orthorhombic IrPSe (space group Pbca, orthorhombic), Ir-193 Moessbauer spectrometry
functional: r²SCAN
quadrupole splitting (Ir): 0.91 mm/s
field gradient Vzz (Ir): 5.52 ×10²¹ V/m²
field gradient's asymmetry (Ir): 0.65

rhombohedral Au-Zn-In compound Au6Zn8In (space group R-3, rhombohedral), Au-197 Moessbauer spectrometry
functional: r²SCAN
quadrupole splitting (Au): -1.10 mm/s
field gradient Vzz (Au): -9.71 ×10²¹ V/m²
field gradient's asymmetry (Au): 0.64